Computed values

With DFT-HSE06, we obtain for the Au$_{\mathrm{Pb}}$ defect (site 4 of 4) in ordered Pb$_{2}$SnSe$_{0.5}$Te$_{2.5}$ (space group P3m1, trigonal) (1 in 12) a calculated largest gap near E$_{F}$ of 0.627 eV and a calculated energy of the lowest unoccupied state relative to the highest occupied state of 0.000 eV.